tetragonal Ho8Bi3O8Te (No. 123) / r²SCAN / lowest plasma energy ħω_p over all polarisations: 0.01 eV / ratio of the second-largest to the largest principal plasma energy: 1 / α_sol (flat surface): 52 % / visible light transmittance of a film 10 nm thick: 94 % / Q_LSP (−ε′/ε″) at 633 nm: 0.00 / reflectance at 633 nm: 47 %
monoclinic Cu2FeO2(BO3) (No. 14) / r²SCAN+U / ΔEf: -1.57 eV per atom
rhombohedral Th2AsI2 (No. 166) / LDA / net spin moment: 0.00 Bohr magnetons per atom
orthorhombic Cu3In (No. 59) / r²SCAN+rVV10 / ΔEf: -0.01 eV per atom